First-principles data

With SevenNet-0 (machine-learned potential), we obtain for Ta2GaAl (Pmmm) (-0.75% biaxial strain in the (001) plane) (remark: doubtful: it relaxed to a cell whose proportions differ from the given one's by over 8%) an energy relative to the unstrained cell of 0.617 meV/atom and a mean in-plane stress, positive in tension of -0.750 GPa.